triclinic TaSbO$_5$ in No. 2
functional: r2SCAN
electronic contribution to the dielectric constant from r2SCAN: 4.45

monoclinic Na$_3$YSi$_6$O$_{15}$ in No. 12
functional: r2SCAN
electronic contribution to the dielectric constant from r2SCAN: 2.42

rhombohedral RaSnF₆ in R3̄
functional: r2SCAN
electronic contribution to the dielectric constant from r2SCAN: 2.32

tetragonal SrO$_2$ in No. 139
functional: r2SCAN
electronic contribution to the dielectric constant from r2SCAN: 3.10